First-principles data

Crystal; System; Functional; Remark; Result
bare Pt(111); "surface Pt atom (bonded to H and 9 Pt, and to As of the adsorbate; 0.1 Å above the adsorbate-free surface's top heavy atom) beside reacted AsH3 (split into As (on Pt) and 3 × H (on Pt)), coverage 0.94 per nm²"; r²SCAN ΔSCF on r²SCAN+rVV10 geometries; "its lab check passed, but had no case like this; other products may be lower"; "Pt 4f7/2 binding energy (referenced to the Fermi level, calibrated to one measured line) 71.47 eV; platinum 4f7/2 core-electron binding energy shift (ΔCEBE) from the same level in the substrate 0.41 eV; initial-state component of the Pt 4f7/2 binding energy shift with respect to the substrate line 0.04 eV; Pt 4f7/2 final-state shift vs. the substrate line 0.37 eV"
Ru(0001)-(2×2) with 0.25 ML of O in hcp sites; Pt atom (bonded to 4 C, and to 3 Ru of the surface) of intact adsorbed Pt(MeCp)Me3, coverage 0.99 × 10¹⁴ cm⁻²; r²SCAN ΔSCF on r²SCAN+rVV10 geometries; "its lab check passed, but had no case like this; partly dissociated, with a bond stretched by over 18%; its calibration, in a metal, may not carry over; less sure for a transition metal in a compound"; Pt 4f7/2 binding energy (referenced to the Fermi level, calibrated to one measured line) 72.29 eV